First-principles data

When the gas-phase reaction Nb(NEt2)5 + H2O → Nb(NEt2)4(OH) + HNEt2 is calculated with ωB97M(2)//PBE0-D3(BJ) (remark: not checked against measurements), the reaction enthalpy at 298 K is -56.7 kJ/mol.